Simulation summary

According to PBEsol, a Cd-on-Tl substitution in RbTlIn2I4 (P2/m, #10) (substitution level 1/4) has a ΔE_sub of 1.30 eV.